We ran DFT-PBEsol on the (110) surface of AgAsO3 (space group C2/m) (8.2 Å film) and found that its average distance from each atom to its closest neighbor is 1.886 Å, its distance between the top and bottom atomic planes of the slab is 7.683 Å and its shortest interatomic distance d$_{min}$ is 1.698 Å.